DFT results

CuPt5S8 (F-43m, No. 216) by PBEsol => calculated band-gap energy 0.00 eV
MgS2O7 (P-1) by HSE06 => calculated band-gap energy 7.94 eV
LuTa3O9 (P21/m, No. 11) by HSEsol => calculated band-gap energy 4.09 eV
yavapaiite-type SrGe(PO4)2 (C2/m, No. 12) by HSE06 => calculated band-gap energy 6.46 eV
LiCu2PSe4 (Pmn21) by HSE06 => calculated band-gap energy 1.84 eV
Zr2O (P312, No. 149) by r2SCAN => calculated band-gap energy 0.00 eV
Sb3AsTe6 (P21/m, No. 11) by HSE06 => calculated band-gap energy 0.36 eV
Zn2GeSiP4 (I-4, No. 82), start: r²SCAN by GW (G0W0@r2SCAN) => calculated band-gap energy 2.05 eV
Hg8Zn7NiO16 (C2/m, No. 12) by r2SCANh => calculated band-gap energy 1.85 eV
Cd2Pb2As3P (C2, No. 5) by HSE06 => calculated band-gap energy 0.00 eV
baddeleyite-type hafnium oxide by G0W0 with spin-orbit coupling => calculated band-gap energy 6.19 eV [measured: band gap 5.8 eV (monoclinic)]
AgScSe2 (P3m1, No. 156) by HSE06 => calculated band-gap energy 2.02 eV
AcCu3 (P63/mmc, No. 194) by r2SCAN => calculated band-gap energy 0.00 eV
Ca3Ga4O9 (Cmm2, No. 35) by HSE06 => calculated band-gap energy 4.44 eV
Cu2InBS4 (I-4, No. 82) by an optimally tuned hybrid with spin-orbit coupling => calculated band-gap energy 2.57 eV
TlSmTe2 (R-3m, No. 166) by HSE06 (remark: 4f levels left out) => calculated band-gap energy 0.92 eV
zincblende gallium phosphide by HSE06 => calculated band-gap energy 2.25 eV [measured: band gap 2.26 eV (approximate)]
V2As4O15 (P21, No. 4) by an optimally tuned hybrid with spin-orbit coupling => calculated band-gap energy 4.96 eV
tetragonal terbium phosphate by HSE06 (remark: 4f levels left out) => calculated band-gap energy 7.88 eV
ZnPbSbAs (Cc) by r2SCAN+rVV10 => calculated band-gap energy 0.00 eV
HgSb2O6 (P-31m, No. 162) by HSE06 => calculated band-gap energy 2.12 eV
CuFe8Ga7Te8O48 (P312, No. 149) by HSE06 => calculated band-gap energy 2.91 eV
Ra2Ti3Nb4O18 (P21/c, No. 14) by GW (G0W0@r2SCAN) => calculated band-gap energy 4.52 eV
La5Ge3N (I4/mcm, No. 140) by TASK => calculated band-gap energy 0.00 eV